Calculated properties

the reaction SiH2Cl2* → SiHCl2* + H* on Si-terminated NiSi2(111) precovered with 8.7 Cl per nm², 1.15 nm² cell
functional: harmonic transition-state theory on RPBE//rev-vdW-DF2
remark: the surface itself rearranges; an adsorbed state may be short-lived
log10 kb (s⁻¹ per site, unit coverages) at 300 °C: 5.3

W–Br bond cleavage in WBr* on Si-terminated tetragonal WSi₂(112) precovered to 14.5 Si per nm², cell cross-section 1.24 nm^2
functional: harmonic transition-state theory on r²SCAN+rVV10//rev-vdW-DF2
remark: the same calculation in rev-vdW-DF2 missed its lab check on clean surfaces' barriers; an adsorbed state may be short-lived; the barrier may be too high, as the path starts above the reactants' lowest state; the search may have missed a lower arrangement of the layer
log10 kb (s⁻¹ per site, unit coverages) at 300 °C: 4.6

elementary step AlH* → Al* + H* on Al/Ru-terminated RuAl(110)
functional: harmonic transition-state theory on r²SCAN+rVV10//rev-vdW-DF2
remark: the same calculation in rev-vdW-DF2 missed its lab check on barriers; the slab's lower magnetic state isn't used
log10 kb (s⁻¹ per site, unit coverages) at 300 °C: 11.0

reaction Mo(PhEt)2* → Mo(cyclo[C(CHCH3)CHCHCHCHCH])(PhEt)* + H* on Mo(110), PhEt: ethylbenzene
functional: harmonic transition-state theory on rev-vdW-DF2
remark: this method missed its lab check on barriers; an adsorbate's ring lies on the surface, and has nearly left its metal
log10 kb (s⁻¹ per site, unit coverages) at 300 °C: -21.1